Simulation summary

* Nb₂GeS (Imm2), (010)-oriented surface, 6.9 Å film: optB86b-vdW (remark: doubtful: it includes the strain energy of another functional's geometry) specific surface energy 2.46 J/m^2
* TaNb (Cmme), (010) surface, 7.0 Å film: PBE electronic DOS in a window of about ±0.2 eV centered on the Fermi energy 1.441 states/eV per atom
* Zr₂CSi (Pmc2₁), neutral H at an interstitial site, 32-atom cell, from the pure elements: r²SCAN+SOC (remark: doubtful: it includes the strain energy of another functional's geometry) E_form 0.19 eV
* CoNiSi2 (Pmm2): PBEsol electronic DOS in a window of about ±0.2 eV centered on the Fermi energy 0.405 states/eV per atom, average Fermi velocity 3.695 10⁵ m/s, spin polarization around the Fermi energy -18.33 %, highest spin magnetic moment among all atomic sites 0.256 Bohr magnetons
* KSbSe2 (P2/c), (001) surface, 18.8 Å film: HSE06@PBE (remark: doubtful: the step to a band edge, which was taken from another method's bands, may not hold here) computed VBM–CBM gap 1.85 eV
* SnGe₃SSe₃ (Pm), Bi on the Se site (next to 2 Ge and 1 Sn), 1 in 12: r²SCAN+rVV10 (remark: doubtful: it includes the strain energy of another functional's geometry) substitutional energy 1.87 eV
* Ag₂AlInTe₄ (silver aluminum indium telluride) (C2): HSE06@PBE computed VBM–CBM gap 1.40 eV
* MnNiTe2 (P-3m1), (10-10) surface, 6.9 Å film: PBEsol electronic DOS in a window of about ±0.2 eV centered on the Fermi energy 0.604 states/eV per atom, spin polarization around the Fermi energy 4.59 %, highest spin magnetic moment among all atomic sites 3.419 Bohr magnetons
* Hg-In compound HgIn₂ (I4/mmm): PBEsol electronic DOS in a window of about ±0.4 eV centered on the Fermi energy 0.433 states/eV per atom
* Ga2TeSe (P3m1): PBE+D3(BJ) incompressibility 30 GPa
* monoclinic NaOH (P21/m): PBEsol computed smallest direct gap 3.001 eV
* GeSb₂Te₄ (R3m): rev-vdW-DF2 cell volume per atom 31.2 Å³/atom